Q: What does DFT-r2SCAN give for the (1 1 0) facet of cesium lithium chromate (CsLiCrO4) (F-43m) (d_slab = 14.5 Å) (remark: doubtful)?
A: The ionization potential is 6.64 eV.

Q: What does RPBE give for the (100) surface of stishovite (SiO2) (P42/mnm) (10.5 Å film)?
A: The ionization potential is 8.48 eV.
As measured, SiO2 (amorphous) has an ionisation energy of 9.4 eV.

Q: What does revPBE+D3(BJ) give for the (11-20) facet of magnesium germanium nitride (MgGeN2) (P3m1) (d_slab = 6.4 Å)?
A: The ionization potential is 4.70 eV.

Q: What does SCAN give for a sheet of Sb2OS2 (C2/m) (2 layers)?
A: The ionization potential is 5.46 eV.

Task: estimate the DFT-PBE result for the (110) surface of zinc-blende AlAs (F-43m) (12.2 Å film).
Answer: ionization potential 5.32 eV
Measurements on AlAs (F-43m) find an ionisation energy of 6 eV.

Q: What does optB86b-vdW give for a 2D form of alpha-arsenic tritelluride (C2/m) (2-layer-thick film)?
A: The ionization potential is 4.87 eV.

Q: What does DFT-HSE06 give for a 2D form of molybdenum ditelluride (MoTe2)?
A: The ionization potential is 5.23 eV.

Q: What does PBE+D2 give for a 2D form of NiSO (R3m) (thickness 1 layer) (remark: doubtful)?
A: The ionization potential is 5.53 eV.

Task: estimate the HSE06@PBE result for the (1 1 0) facet of lithium fluoride (LiF) (Fm-3m) (d_slab = 21.3 Å).
Answer: ionization potential 8.99 eV
In the lab, LiF (Fm-3m) shows an ionisation energy of 12 eV (photoemission threshold, Eg + Ea).

Q: What does DFT-PBE give for the (010) surface of ZrSi3O8 (Cmmm) (9.5 Å film)?
A: The ionization potential is 6.62 eV.

Task: estimate the DFT-PBEsol result for the (11-20) surface of InScN2 (P3m1) (5.3 Å film).
Answer: ionization potential 4.48 eV

Task: estimate the DFT-PBEsol result for InScO3 (1 0 0) (C2/m) (d_slab = 11.5 Å).
Answer: ionization potential 6.19 eV